| formula | symmetry | method | remark | energy of mixing from AgAlOSe and AgGaOSe in the R3m structure [meV/atom] |
|---|---|---|---|---|
| ordered AgAl0.75Ga0.25OSe | #160 | PBE+D3(BJ) | doubtful: the cell and its end members may not have kept one structure | 3.251 |